DFT results

| formula | case | theory | remark | core-level Mo 3d5/2 binding energy (from the Fermi level, calibrated to one measured line) [eV] | core-level Mo 3d5/2 binding-energy shift (relative to the substrate's own line) [eV] | initial-state part of the Mo 3d5/2 shift (relative to the substrate's own line) [eV] | final-state (screening) part of the Mo 3d5/2 shift (relative to the substrate's own line) [eV] |
|---|---|---|---|---|---|---|---|
| Mo(110)-(2×1)-O (θ = 1/2, 3-fold hollow sites) | surface Mo atom (bonded to H, O and 10 Mo, and to S of the adsorbate; 1.1 Å below the adsorbate-free surface's top heavy atom) beside reacted MeSH (split into CH3S (on Mo) and H (on Mo)), surface coverage 0.89 nm⁻² | r²SCAN ΔSCF on r²SCAN+rVV10 geometries | its lab check passed, but had no case like this; other products may be lower | 228.18 | 0.28 | 0.39 | -0.11 |